DFT results

We ran r²SCAN+rVV10 on monoclinic CuZnGaSe3 in #8 and found that its calculated minimum direct band gap is 0.47 eV. When monoclinic Y2CoSi2 in #12 (wavelength: 1064, thickness: 10) is calculated with PBEsol, from the optical spectrum, the Drude plasma frequency is 2.09 eV. When the (10-10) surface of hexagonal Sc2BiP in #194 is calculated with r²SCAN+rVV10, the surface energy σ is 1.0 J m-2. When the (100) surface of ordered chalcopyrite ZnSnP2 is calculated with r2SCAN, the surface energy σ is 0.8 J m-2. We ran PBEsol on the (10-12) surface of hexagonal NbVInC in #186 and found that its surface energy σ is 2.2 J m-2. When tetragonal LaIn5 in #123 is calculated with r2SCAN, the V/N is 27 Å3/atom. When Gd2Cu2As3O in P21/m (temperature: 300) is calculated with r2SCAN, the four-phonon contribution to the total scattering rate of heat-carrying phonons at room temperature (BTE, r2SCAN) is 9.6 % and the r2SCAN BTE mean free path Λ_50 at 50% thermal conductivity accumulation at room temperature is 16.5 nm. When tetragonal Ga2Se3 in #109 is calculated with r²SCANh (remark: without LO-TO splitting), the highest phonon wavenumber at q = 0 (without LO–TO splitting) is 309 cm-1.